DFT results

[ωB97M-V//ωB97X-D3(BJ)] gaseous SCl, name: sulfur monochloride (remark: not checked against measurements): first vertical ionization energy = 9.70 eV, vertical electron affinity (VEA) = 2.31 eV, negative-ion vertical detachment energy = 2.60 eV
[B2GP-PLYP-D3(BJ)//ωB97X-D3(BJ)] gaseous Ru(CO)4(SMe2), name: tetracarbonyl(dimethyl sulfide)ruthenium (remark: not checked against measurements): first vertical ionization energy = 7.99 eV, adiabatic ionization potential = 7.07 eV, adiabatic EA with the anion optimized to a complex of weakly interacting fragments = 0.99 eV, vertical electron detachment energy of the weakly bound anionic fragment complex = 3.20 eV
[B2GP-PLYP-D3(BJ)//ωB97X-D3(BJ)] gaseous Pd(OH), name: hydroxopalladium (remark: not checked against measurements): first vertical ionization energy = 9.24 eV, adiabatic ionization potential = 9.17 eV, vertical electron affinity (VEA) = 1.51 eV, EA (adiabatic) = 1.54 eV, negative-ion vertical detachment energy = 1.59 eV
[CCSD(T)//ωB97X-D3(BJ)] gaseous IrH2F2, name: difluorodihydridoiridium (remark: not checked against measurements): first vertical ionization energy = 10.25 eV, adiabatic ionisation energy to the rearranged cation = 9.54 eV, vertical electron affinity (VEA) = 1.94 eV, EA (adiabatic) = 2.41 eV, negative-ion vertical detachment energy = 2.77 eV
[r²SCAN-D4//ωB97X-D3(BJ)] gaseous SbCl3(PH3), name: trichloro(phosphine)antimony (remark: not checked against measurements): first vertical ionization energy = 9.41 eV, vertical electron affinity (VEA) = 0.39 eV, adiabatic EA with the anion optimized to a complex of weakly interacting fragments = 1.87 eV, vertical electron detachment energy of the weakly bound anionic fragment complex = 3.56 eV
[PBE0-D3(BJ)//ωB97X-D3(BJ)] gaseous ZnMe, name: methylzinc (remark: not checked against measurements): first vertical ionization energy = 7.36 eV, adiabatic ionization potential = 7.30 eV, vertical electron affinity (VEA) = 0.67 eV, EA (adiabatic) = 0.75 eV, negative-ion vertical detachment energy = 0.78 eV
[r²SCAN-D4//ωB97X-D3(BJ)] gaseous HfCl3(NH2), name: amidotrichlorohafnium (remark: not checked against measurements): first vertical ionization energy = 9.99 eV, adiabatic ionization potential = 9.64 eV, vertical electron affinity (VEA) = 0.17 eV, EA (adiabatic) = 0.65 eV, negative-ion vertical detachment energy = 2.18 eV
[B2GP-PLYP-D3(BJ)//ωB97X-D3(BJ)] gaseous Me2O, name: dimethyl ether: first vertical ionization energy = 10.12 eV, adiabatic ionization potential = 9.82 eV
[B2GP-PLYP-D3(BJ)//ωB97X-D3(BJ)] gaseous NbOBr, name: bromooxoniobium (remark: not checked against measurements): first vertical ionization energy = 7.78 eV, adiabatic ionization potential = 7.69 eV, vertical electron affinity (VEA) = 1.43 eV, EA (adiabatic) = 1.64 eV, negative-ion vertical detachment energy = 1.78 eV
[ωB97M-V//ωB97X-D3(BJ)] gaseous GeCl(OMe), name: chloro(methoxo)germanium (remark: not checked against measurements): first vertical ionization energy = 10.34 eV, adiabatic ionization potential = 9.69 eV, vertical electron affinity (VEA) = 0.39 eV, EA (adiabatic) = 0.77 eV, negative-ion vertical detachment energy = 1.17 eV
[B2GP-PLYP-D3(BJ)//ωB97X-D3(BJ)] gaseous In(C5Me5), name: (pentamethylcyclopentadienyl)indium (remark: not checked against measurements): first vertical ionization energy = 7.40 eV, adiabatic ionization potential = 6.87 eV
[ωB97M-V//ωB97X-D3(BJ)] gaseous CF3SF5, name: trifluoromethylsulfur pentafluoride (remark: probably too low, as the hole spreads too widely): first vertical ionization energy = 13.69 eV
[B2GP-PLYP-D3(BJ)//ωB97X-D3(BJ)] gaseous Rh(CO)2(NO), name: dicarbonyl(nitrosyl)rhodium (remark: not checked against measurements; spin-contaminated): first vertical ionization energy = 9.47 eV, vertical electron affinity (VEA) = 1.25 eV, EA (adiabatic) = 1.54 eV, negative-ion vertical detachment energy = 1.93 eV
[B2GP-PLYP-D3(BJ)//ωB97X-D3(BJ)] gaseous Si(CF3)F2, name: difluoro(trifluoromethyl)silicon (remark: not checked against measurements): first vertical ionization energy = 10.20 eV, adiabatic ionization potential = 8.89 eV, vertical electron affinity (VEA) = 1.82 eV, negative-ion vertical detachment energy = 3.37 eV
[B2GP-PLYP-D3(BJ)//ωB97X-D3(BJ)] gaseous CuCp(PH3), name: (cyclopentadienyl)(phosphine)copper (remark: not checked against measurements): first vertical ionization energy = 7.47 eV, adiabatic ionization potential = 7.31 eV
[CCSD(T)//ωB97X-D3(BJ)] gaseous ZnEt, name: ethylzinc (remark: not checked against measurements): first vertical ionization energy = 7.05 eV, adiabatic ionization potential = 6.96 eV, vertical electron affinity (VEA) = 0.75 eV, EA (adiabatic) = 0.82 eV, negative-ion vertical detachment energy = 0.87 eV